{"compound": "cubic Rb2NaScI6", "space_group": "Fm-3m", "method": "r²SCAN+rVV10", "mean Bader charge (Rb) [e]": 0.88, "mean Bader charge (Na) [e]": 0.86, "mean Bader charge (Sc) [e]": 1.82, "mean Bader charge (I) [e]": -0.74}
{"compound": "orthorhombic NbNi2Zn2", "space_group": "Cmmm", "method": "r²SCAN", "mean Bader charge (Nb) [e]": 0.82, "mean Bader charge (Ni) [e]": -0.53, "mean Bader charge (Zn) [e]": 0.12}
{"compound": "hexagonal YHf5", "space_group": "P-62m", "method": "r²SCAN", "mean Bader charge (Y) [e]": 1.18, "mean Bader charge (Hf) [e]": -0.22}
{"compound": "Ru2MoAl", "space_group": "P4/mmm", "method": "r²SCAN", "mean Bader charge (Ru) [e]": -1.38, "mean Bader charge (Mo) [e]": 0.72, "mean Bader charge (Al) [e]": 2.04}
{"compound": "rhombohedral La3Cu2Ga7", "space_group": "R-3m", "method": "r²SCAN", "mean Bader charge (La) [e]": 1.25, "mean Bader charge (Cu) [e]": -0.39, "mean Bader charge (Ga) [e]": -0.43}
{"compound": "Y2PtZn2", "space_group": "C2/m", "method": "r²SCAN", "mean Bader charge (Y) [e]": 1.64, "mean Bader charge (Pt) [e]": -1.88, "mean Bader charge (Zn) [e]": -0.70}
{"compound": "monoclinic NaCo2Mo2O10H3", "space_group": "C2/m", "method": "r²SCAN+U", "mean Bader charge (Na) [e]": 0.91, "mean Bader charge (Co) [e]": 1.46, "mean Bader charge (Mo) [e]": 2.75, "mean Bader charge (O) [e]": -1.12, "mean Bader charge (H) [e]": 0.64}
{"compound": "tetragonal Pt5AgZn4", "space_group": "P4/mmm", "method": "r²SCAN", "mean Bader charge (Pt) [e]": -0.59, "mean Bader charge (Ag) [e]": 0.24, "mean Bader charge (Zn) [e]": 0.68}
{"compound": "WMoTeSeS2", "space_group": "P3m1", "method": "r²SCAN+rVV10", "mean Bader charge (W) [e]": 1.06, "mean Bader charge (Mo) [e]": 1.20, "mean Bader charge (Te) [e]": -0.29, "mean Bader charge (Se) [e]": -0.52, "mean Bader charge (S) [e]": -0.73}
{"compound": "orthorhombic Ba(SCN)Cl·H2O", "space_group": "Pnma", "method": "r²SCAN+rVV10", "mean Bader charge (Ba) [e]": 1.64, "mean Bader charge (C) [e]": 0.56, "mean Bader charge (O) [e]": -1.23, "mean Bader charge (N) [e]": -1.44, "mean Bader charge (H) [e]": 0.60, "mean Bader charge (S) [e]": 0.09}
{"compound": "trigonal FeIr2", "space_group": "P-3m1", "method": "r²SCAN", "mean Bader charge (Fe) [e]": 0.62, "mean Bader charge (Ir) [e]": -0.31}
{"compound": "LaAgOS", "space_group": "P4bm", "method": "r²SCAN", "mean Bader charge (Ag) [e]": 0.31, "mean Bader charge (La) [e]": 2.07, "mean Bader charge (O) [e]": -1.34, "mean Bader charge (S) [e]": -1.04}
{"compound": "Hf2GaN", "space_group": "R3m", "method": "r²SCAN", "mean Bader charge (Hf) [e]": 1.50, "mean Bader charge (Ga) [e]": -1.03, "mean Bader charge (N) [e]": -1.97}
{"compound": "orthorhombic K2EuWO4(PO4)", "space_group": "Ibca", "method": "r²SCAN", "mean Bader charge (K) [e]": 0.89, "mean Bader charge (Eu) [e]": 2.20, "mean Bader charge (W) [e]": 2.92, "mean Bader charge (P) [e]": 3.87, "mean Bader charge (O) [e]": -1.35}
{"compound": "BaFeRuP2", "space_group": "I-4m2", "method": "r²SCAN", "mean Bader charge (Ba) [e]": 1.32, "mean Bader charge (Fe) [e]": 0.51, "mean Bader charge (Ru) [e]": -0.15, "mean Bader charge (P) [e]": -0.84}
{"compound": "cubic NaDyPd6O8", "space_group": "Pm-3", "method": "r²SCAN", "mean Bader charge (Na) [e]": 0.89, "mean Bader charge (Dy) [e]": 2.18, "mean Bader charge (Pd) [e]": 0.84, "mean Bader charge (O) [e]": -1.02}
{"compound": "hexagonal V4ZnC2Sb", "space_group": "P-6m2", "method": "r²SCAN", "mean Bader charge (V) [e]": 1.23, "mean Bader charge (Zn) [e]": -0.57, "mean Bader charge (C) [e]": -1.85, "mean Bader charge (Sb) [e]": -0.67}
{"compound": "cubic CrRhAl2", "space_group": "Fm-3m", "method": "r²SCAN", "mean Bader charge (Cr) [e]": 0.06, "mean Bader charge (Rh) [e]": -3.29, "mean Bader charge (Al) [e]": 1.62}
{"compound": "orthorhombic Li2Nd2Ge3", "space_group": "Cmcm", "method": "r²SCAN", "mean Bader charge (Li) [e]": 0.83, "mean Bader charge (Nd) [e]": 1.42, "mean Bader charge (Ge) [e]": -1.50}
{"compound": "orthorhombic BaLa2CrO5", "space_group": "Immm", "method": "r²SCAN+U", "mean Bader charge (Ba) [e]": 1.56, "mean Bader charge (La) [e]": 2.03, "mean Bader charge (Cr) [e]": 1.44, "mean Bader charge (O) [e]": -1.41}
{"compound": "tetragonal AgCuCdSiSe4", "space_group": "I-4", "method": "r²SCAN", "mean Bader charge (Ag) [e]": 0.32, "mean Bader charge (Cu) [e]": 0.43, "mean Bader charge (Cd) [e]": 0.84, "mean Bader charge (Si) [e]": 2.12, "mean Bader charge (Se) [e]": -0.93}
{"compound": "tetragonal YMg2Sn2", "space_group": "P4/mmm", "method": "r²SCAN", "mean Bader charge (Y) [e]": 1.63, "mean Bader charge (Mg) [e]": 1.37, "mean Bader charge (Sn) [e]": -2.18}
{"compound": "O3-type NaCrS2", "method": "r²SCAN", "mean Bader charge (Na) [e]": 0.86, "mean Bader charge (Cr) [e]": 1.43, "mean Bader charge (S) [e]": -1.14}
{"compound": "monoclinic Sr3CaPd", "space_group": "C2/m", "method": "r²SCAN", "mean Bader charge (Sr) [e]": 0.62, "mean Bader charge (Ca) [e]": 0.91, "mean Bader charge (Pd) [e]": -2.77}
{"compound": "monoclinic MgVSiO5", "space_group": "Cc", "method": "r²SCAN+U", "mean Bader charge (Mg) [e]": 1.78, "mean Bader charge (V) [e]": 2.23, "mean Bader charge (Si) [e]": 3.31, "mean Bader charge (O) [e]": -1.46}
{"compound": "monoclinic Ba6Ag3Au", "space_group": "P2_1/m", "method": "r²SCAN", "mean Bader charge (Ba) [e]": 0.91, "mean Bader charge (Ag) [e]": -1.30, "mean Bader charge (Au) [e]": -1.57}
{"compound": "hexagonal ScCu2Ga", "space_group": "P6_3/mmc", "method": "r²SCAN", "mean Bader charge (Sc) [e]": 1.59, "mean Bader charge (Cu) [e]": -0.70, "mean Bader charge (Ga) [e]": -0.19}
{"compound": "cubic K2TcCl6", "space_group": "Fm-3m", "method": "r²SCAN+rVV10", "mean Bader charge (K) [e]": 0.89, "mean Bader charge (Tc) [e]": 1.72, "mean Bader charge (Cl) [e]": -0.58}
{"compound": "monoclinic LaYCo2Sn2C", "space_group": "Cm", "method": "r²SCAN", "mean Bader charge (La) [e]": 1.51, "mean Bader charge (Y) [e]": 1.73, "mean Bader charge (Co) [e]": -0.45, "mean Bader charge (Sn) [e]": -0.55, "mean Bader charge (C) [e]": -1.25}
{"compound": "orthorhombic Ta6MoMn5", "space_group": "Cmmm", "method": "r²SCAN", "mean Bader charge (Ta) [e]": 0.71, "mean Bader charge (Mo) [e]": -0.76, "mean Bader charge (Mn) [e]": -0.70}
{"compound": "tetragonal ScIr2Zn", "space_group": "P4/mmm", "method": "r²SCAN", "mean Bader charge (Sc) [e]": 1.63, "mean Bader charge (Ir) [e]": -1.09, "mean Bader charge (Zn) [e]": 0.55}
{"compound": "CaNi2In", "space_group": "Pmma", "method": "r²SCAN", "mean Bader charge (Ca) [e]": 1.32, "mean Bader charge (Ni) [e]": -0.44, "mean Bader charge (In) [e]": -0.44}